First-principles data

Compound & Space group & Functional & Remark & σ/τ (undoped, 300 K) [×10¹⁸ per Ω m s] & σ/τ (undoped, 600 K) [×10¹⁸ per Ω m s] & σ/τ (undoped, 900 K) [×10¹⁸ per Ω m s] \\
\hline
HgGa$_4$Sb$_4$Te & R3m, No. 160 & r2SCAN + SOC & The undoped crystal's own electrons and holes change the coefficient by 10 μV/K or more up to 10¹⁸ per cm³ at 300 K, up to 10¹⁹ at 600 K and up to 10¹⁹ at 900 K, and the second set's often at heavier doping and lower temperature too. Those values, of which some even have their sign reversed, hang on the gap, and on giving electrons and holes the same relaxation time. r2SCAN usually makes a gap too narrow. HSE06 gives these bands a gap of 0.34 eV & 0.25 & 0.74 & 1.8 \\